Calculated properties

[DFT-PBEsol] trigonal Cs6OTe2 [P-3m1, No. 164]: compression modulus = 14 GPa